{"compound": "Cr4OSe3Cl4", "space_group": "Pmm2, #25", "method": "rev-vdW-DF2", "energy of formation [eV/atom]": -0.90}
{"compound": "TiMgO3", "space_group": "C2/m, #12", "system": "+2% biaxial strain in the (001) plane", "experimental value": "unstrained TiMgO3 (R-3): band gap = 3.7 eV (298 K)", "method": "PBEsol", "calculated band gap [eV]": 2.77}